Compound	System	Theory	Remark	Result
4H-SiC(0001), with one OH on each top Si atom	ordered monolayer of the aminosilane C14H16F17NSi (O-H* + R-SiMe2(NMe2) → O-SiMe2R* + HNMe2, R = 1H,1H,2H,2H-perfluorodecyl), 2.44 molecules/nm², 1 per cell	BEEF-vdW on rev-vdW-DF2 geometries	not checked against measurements; on the hexagonally stacked one of this polytype's two terraces	reaction energy per molecule relative to the uncoated surface and gas-phase molecules (negative = favorable) -0.67 eV
clean Al(111) single-crystal surface	ordered monolayer of the thiol C18H38S (R-SH → RS* + ½ H2, R = octadecyl), 4.84 molecules/nm², 1 per cell	rev-vdW-DF2	not checked against measurements; a thicker slab binds a little more weakly	reaction energy per molecule relative to the uncoated surface and gas-phase molecules (negative = favorable) -2.58 eV; area-normalized reaction energy with respect to the uncoated substrate and the vapor (negative values favorable) -12.5 eV/nm²
clean rutile TiO2(110) slab	ordered monolayer of the thiol C11H24OS (R-SH → RS* + H*, R = 11-hydroxyundecyl, H* on a surface anion), 2.61 molecules/nm², 1 per cell	r²SCAN+rVV10 on rev-vdW-DF2 geometries	not checked against measurements; sensitive to the slab's thickness	reaction energy per molecule relative to the uncoated surface and gas-phase molecules (negative = favorable) -1.90 eV
clean Cu(110) single-crystal surface	ordered monolayer of the carboxylic acid C19H38O2 (R-COOH → RCOO* + ½ H2, R = octadecyl), 3.72 molecules/nm², 1 per cell	rev-vdW-DF2	not checked against measurements; a thicker slab binds a little more weakly	reaction energy per molecule relative to the uncoated surface and gas-phase molecules (negative = favorable) -2.59 eV; area-normalized reaction energy with respect to the uncoated substrate and the vapor (negative values favorable) -9.6 eV/nm²